We ran r2SCAN+SOC on Sn3PbSeS3 (space group P4/mmm) (remark: doubtful: the cell and its end members may not have kept one structure) and found that its mixing energy relative to Sn3PbSe4 and Sn3PbS4 in the Pm-3m structure is 12.24 meV atom⁻¹.